We ran CCSD(T)//ωB97X-D3(BJ) on the gas-phase dissociative electron attachment e⁻ + ZrCp(NH2)2 → Zr(NH2)2 + Cp⁻ (remark: not checked against measurements; a ground state's spin is unsure) and found that its thermochemical threshold energy at 0 K is 2.88 eV. We ran CCSD(T)//ωB97X-D3(BJ) on the gas-phase ion-pair formation e⁻ + CrF5 → CrF4⁺ + F⁻ + e⁻ (remark: not checked against measurements; some of this molecule's thresholds have a large triples correction) and found that its thermochemical threshold energy at 0 K is 9.86 eV. We ran r²SCAN-D4//ωB97X-D3(BJ) on the gas-phase dissociative electron attachment e⁻ + SeCl(NHtBu) → Se(NHtBu) + Cl⁻ (remark: not checked against measurements) and found that its thermochemical threshold energy at 0 K is -0.99 eV. When the gas-phase dissociative ionization e⁻ + Cu(acac)(C2Me2) → Cu(C2Me2) + acac⁺ (rearranged) + 2 e⁻ (C2Me2: 2-butyne, acac: acetylacetonato) is calculated with r²SCAN-D4//ωB97X-D3(BJ) (remark: not checked against measurements), the thermochemical threshold energy at 0 K is 13.20 eV. We ran ωB97M-V//ωB97X-D3(BJ) on the gas-phase dissociative ionization e⁻ + Hf(OMe)4(py) → Hf(OMe)3(py)⁺ + OCH3 + 2 e⁻ (py: pyridine) (remark: not checked against measurements) and found that its thermochemical threshold energy at 0 K is 8.85 eV. We ran r²SCAN-D4//ωB97X-D3(BJ) on the gas-phase dissociative ionization e⁻ + Fe(CO)4(PMe3) → Fe(CO)3(PMe3) + CO⁺ + 2 e⁻ (remark: not checked against measurements; the double hybrid and the other functionals disagree; a ground state's spin is unsure) and found that its thermochemical threshold energy at 0 K is 15.98 eV. When the gas-phase dissociative electron attachment e⁻ + LaH(tBu)2 → LaH(tBu)⁻ + tBu is calculated with ωB97M-V//ωB97X-D3(BJ) (remark: not checked against measurements), the thermochemical threshold energy at 0 K is 1.81 eV. We ran PBE0-D3(BJ)//ωB97X-D3(BJ) on the gas-phase ion-pair formation e⁻ + InCl2(NMe2) → InCl2⁻ + NMe2⁺ (rearranged) + e⁻ (remark: not checked against measurements) and found that its thermochemical threshold energy at 0 K is 4.88 eV. When the gas-phase dissociative electron attachment e⁻ + AlCl2(Me-amd) → AlCl(Me-amd) + Cl⁻ (Me-amd: N,N'-dimethylacetamidinato) is calculated with CCSD(T)//ωB97X-D3(BJ) (remark: not checked against measurements), the thermochemical threshold energy at 0 K is 1.83 eV. We ran B2GP-PLYP-D3(BJ)//ωB97X-D3(BJ) on the gas-phase dissociative ionization e⁻ + Hf(NHtBu)(OMe)3 → Hf(NHtBu)(OMe)2⁺ (rearranged) + OCH3 + 2 e⁻ (remark: not checked against measurements) and found that its thermochemical threshold energy at 0 K is 10.67 eV. When the gas-phase ion-pair formation e⁻ + PdF(acac) → Pd(acac)⁺ + F⁻ + e⁻ (acac: acetylacetonato) is calculated with PBE0-D3(BJ)//ωB97X-D3(BJ) (remark: not checked against measurements), the thermochemical threshold energy at 0 K is 7.71 eV. When the gas-phase dissociative ionization e⁻ + MnEt(CO)4 → Mn(CO)4 + C2H5⁺ + 2 e⁻ is calculated with r²SCAN-D4//ωB97X-D3(BJ) (remark: not checked against measurements; a ground state's spin is unsure), the thermochemical threshold energy at 0 K is 10.77 eV. When the gas-phase dissociative ionization e⁻ + NiH(iPr-amd) → Ni(iPr-amd) + H⁺ + 2 e⁻ (iPr-amd: N,N'-diisopropylacetamidinato) is calculated with ωB97M-V//ωB97X-D3(BJ) (remark: not checked against measurements), the thermochemical threshold energy at 0 K is 16.07 eV. We ran CCSD(T)//ωB97X-D3(BJ) on the gas-phase dissociative ionization e⁻ + GeCl2(SMe2) → GeCl(SMe2)⁺ + Cl + 2 e⁻ (remark: not checked against measurements) and found that its thermochemical threshold energy at 0 K is 10.30 eV. We ran B2GP-PLYP-D3(BJ)//ωB97X-D3(BJ) on the gas-phase dissociative electron attachment e⁻ + In(OH)(Me-amd)2 → In(OH)(Me-amd) + Me-amd⁻ (Me-amd: N,N'-dimethylacetamidinato) (remark: not checked against measurements) and found that its thermochemical threshold energy at 0 K is 1.67 eV. When the gas-phase dissociative ionization e⁻ + VH(vinyl)3 → V(vinyl)3⁺ (rearranged) + H + 2 e⁻ is calculated with B2GP-PLYP-D3(BJ)//ωB97X-D3(BJ) (remark: not checked against measurements), the thermochemical threshold energy at 0 K is 8.25 eV.